Simulation summary

TaAg3SSe3 (R3m), -1% biaxial strain in the (11-20) plane | PET-OMat-S (machine-learned potential) | strain energy 0.686 meV/atom | direction-averaged in-plane stress σ_ip (positive for tension) -0.373 GPa
GaIn5Sb5As (P3m1), +1.5% biaxial strain in the (0001) plane, other dimensions held | N12 | strain energy 4.406 meV/atom | direction-averaged in-plane stress σ_ip (positive for tension) 1.443 GPa
ordered ZnSn0.5Ge0.5N2 (Pmn21), +2.25% biaxial strain in the (010) plane, other dimensions held | PET-MAD-S 1.6 (machine-learned potential) | strain energy 14.71 meV/atom | direction-averaged in-plane stress σ_ip (positive for tension) 8.072 GPa
ordered In0.5Ga0.25Al0.25N (Amm2), +1% uniaxial strain along [100], other dimensions held | PET-OMat-S+D3(BJ) (machine-learned potential) | strain energy 1.142 meV/atom | stress along the uniaxial loading direction (positive for tension) 2.745 GPa
In3Mg2 (R-3m), -1.5% biaxial strain in the (11-20) plane | PBEsol (remark: doubtful) | strain energy 2.966 meV/atom
InCs2F5 (P4/mmm), +1.5% biaxial strain in the (001) plane, other dimensions held | SevenNet-0 (machine-learned potential) | strain energy 1.055 meV/atom | direction-averaged in-plane stress σ_ip (positive for tension) 0.440 GPa
Mo3Ti4 (C2/m), +1.5% biaxial strain in the (100) plane | r2SCAN | strain energy 4.153 meV/atom | direction-averaged in-plane stress σ_ip (positive for tension) 2.904 GPa
Y4Ba3O9 (R3), -1% biaxial strain in the (10-10) plane | PET-OMAD-S (machine-learned potential) (remark: doubtful) | strain energy 2.329 meV/atom | direction-averaged in-plane stress σ_ip (positive for tension) -2.297 GPa